{"formula": "CsAlO(TeO3)", "sg": "Pna21", "xc": "r²SCAN", "density [g/cm³]": 4.14, "energy above competing phases [meV/atom]": 34, "cohesive energy [eV/atom]": 4.64}
{"formula": "tetragonal ordered Hg0.625Zn0.375S", "sg": "I-4m2, tetragonal", "xc": "r²SCAN", "density [g/cm³]": 6.46, "energy above competing phases [meV/atom]": 41, "cohesive energy [eV/atom]": 2.38}